Computed values

ordered Ba0.5Sr0.5MgSi (P4mm, tetragonal), Mg_Ba[0] defect, 24-atom cell by rSCAN → D(E) averaged from about 0.4 eV below to about 0.4 eV above EF 0.128 states/eV per atom
ordered Cd0.5Hg0.5S0.5Se0.5 (P3m1, trigonal) by PBEsol → elastic stiffness c44 12.74 GPa, ν_VRH 0.376, longitudinal sound velocity vl (polycrystalline) 3.394 km s⁻¹, polycrystalline shear wave velocity 1.511 km s⁻¹, elastic Debye temperature θD 169.5 K
stannite Cu2HgSnSe4 (I-42m), Bi substituting for Sn, 1 in 5 by rev-vdW-DF2 (remark: doubtful: it includes the strain energy of another functional's geometry) → substitutional energy 0.75 eV
Sr2Pt3AgSn4 (P-4m2, tetragonal), V_Sn[0] defect (site 3 of 3), 30-atom cell, from the pure elements by PBEsol → ΔEf 1.78 eV